r2SCAN+rVV10 run on clean InP(110) slab, reaction AsH2C(CH3)3(g) → AsHC(CH3)3* + H* (dissociative adsorption; AsHC(CH3)3 goes to the In atom and H to the P atom) at two top atoms that surface each other across a trough (bare In and bare P), 1.47 nm² cell finished: outward dipole moment of the cell at the transition state relative to the unreacted surface = 0.38 e Å, change in the cell's outward dipole (with the products adsorbed, from the surface before the step) = 0.13 e Å
r2SCAN+rVV10 run on α-cristobalite SiO2(101) with 4.9 single silanols per nm², etch step (*O)2SiF2 + PF5(g) → (*O)SiF3 + *OPF4 (PF5 breaking the Si-O back bond; once the site has reacted with 1 HF), 1.63 nm² cell finished: change in surface-normal dipole per cell with products adsorbed vs. the pre-reaction surface (outward positive) = -0.08 e Å
r2SCAN+rVV10 run on β-Si3N4(0001) with 6.0 NH2 and 6.0 NH per nm², etch step (*N)2(*NH)ZrF + HF(g) + H2O(g) → (*N)2ZrF2···*NH2 + H2O(g) (HF adding across the Zr-N back bond (to *NH), with H2O as the proton's relay; Zr in place of the reacting Si atom; the site also has a dative bond to *NH), 1.50 nm² cell finished: change in perpendicular dipole moment per cell from the starting surface to the end of the step (positive towards the vacuum, any evolved gas removed) = -0.16 e Å
r2SCAN+rVV10 run on Si(111) surface with each topmost Si atom bonded to one H atom, etch step (*Si)3SiH + I(g) → (*Si)3Si• + HI(g) (I• taking H), 1.15 nm² cell (remark: the saddle may be that of another motion) finished: outward dipole moment of the cell at the TS relative to the unreacted surface = -0.05 e Å, partial atomic charge (Hirshfeld) of the reacting Si in the transition structure = 0.01 e, partial atomic charge (Hirshfeld) of the reacting H in the transition structure = 0.03 e, partial atomic charge (Hirshfeld) of the reacting I in the transition structure = -0.01 e
r2SCAN+rVV10 run on Ge(110) surface with each topmost Ge atom bonded to one H atom, etch step (*Ge)(*GeH)2GeH + H(g) → (*GeH)2GeH2 + *Ge• (H• breaking the Ge-Ge back bond), 1.36 nm² cell finished: change in surface-normal dipole per cell with products adsorbed vs. the pre-reaction surface (outward positive) = -0.05 e Å
r2SCAN+rVV10 run on Si₀.₅Ge₀.₅(100)-(2×1):H (one H per dimer atom), etch step (*GeH)(*Si)2SiF + HF(g) → (*GeH)(*Si)SiF2 + *SiH (HF breaking the Si-Si back bond), at the Si that starts bonded to F at 1.62, Si at 2.35, Si at 2.36 and Ge at 2.46 Å, whose 2.36 Å bond breaks, 1.22 nm² cell (remark: one random arrangement of the alloy) finished: outward dipole moment of the cell at the TS relative to the unreacted surface = -0.09 e Å, partial atomic charge (Hirshfeld) of the reacting F in the transition structure = -0.14 e, partial atomic charge (Hirshfeld) of the reacting H in the transition structure = 0.04 e, change in surface-normal dipole per cell with products adsorbed vs. the pre-reaction surface (outward positive) = -0.09 e Å
r2SCAN+rVV10 run on 4H-SiC(0001) with a monolayer of H (one on each outermost Si atom), etch step (*C)3SiH + OH(g) → (*C)3Si• + H2O(g) (OH• taking H), 0.98 nm² cell (remark: on the hexagonally stacked one of this polytype's two terraces) finished: change in perpendicular dipole moment per cell from the starting surface to the end of the step (positive towards the vacuum, any evolved gas removed) = -0.01 e Å
r2SCAN+rVV10 run on bare GaAs(110) slab, etch step HBr(g) → Br (on 1 Ga) + H (on 1 As) (HBr splitting its H-Br bond, starting over Ga and As), 1.35 nm² cell finished: change in surface-normal dipole per cell with products adsorbed vs. the pre-reaction surface (outward positive) = -0.21 e Å
r2SCAN+rVV10 run on bare GaN(10-10) slab, etch step CHF3(g) → CF2 (near the surface, with no covalent bond to it) + F (on 1 Ga) + H (on 1 N) (CHF3 breaking its C-F bond), 0.99 nm² cell finished: change in surface-normal dipole per cell with products adsorbed vs. the pre-reaction surface (outward positive) = -0.12 e Å
r2SCAN+rVV10 run on H-covered AlN(0001)-2×2 with N adatoms, reaction H* + H* → H2(g) (recombinative desorption) at an adatom and the nearest rest atom (N-H and Al-H), 1.00 nm² cell finished: outward dipole moment of the cell at the transition state relative to the unreacted surface = -0.22 e Å, net change over the step in the simulation cell's out-of-plane dipole (positive outwards, initial surface to final surface, any gas-phase product removed) = -0.31 e Å
r2SCAN+rVV10 run on clean α-Al₂O₃(0001) surface, etch step SF4(g) → F (on 1 Al) + SF3 (near the surface, with no covalent bond to it), where the SF3 is held as a cation (SF4 breaking its S-F bond), 1.37 nm² cell finished: change in surface-normal dipole per cell with products adsorbed vs. the pre-reaction surface (outward positive) = -0.32 e Å
r2SCAN+rVV10 run on monolayer MoS2, with one top S in 16 missing, etch step F2(g) → F (on 1 S) + F (on 3 Mo) (F2 breaking its F-F bond), 1.40 nm² cell finished: change in surface-normal dipole per cell with products adsorbed vs. the pre-reaction surface (outward positive) = -0.43 e Å
r2SCAN+rVV10 run on Si₂N₂O (amorphous, surface groups per nm²: 1.7 NH₂, 3.4 OH, 3.4 NH), etch step (*NH)2(*O)Si(OH) + H2O(g) → (*NH)(*O)Si(OH)2 + *NH2 (H2O breaking the Si-N back bond), at the Si that starts bonded to O at 1.62, O at 1.66, N at 1.70 and N at 1.73 Å, whose 1.73 Å bond breaks, 1.18 nm² cell (remark: its edge-sharing tetrahedra may be unusually reactive; one patch of a glass that a learned potential made; one site of one small amorphous model; the surface is metastable, as it has a lower form) finished: change in surface-normal dipole per cell with products adsorbed vs. the pre-reaction surface (outward positive) = -0.05 e Å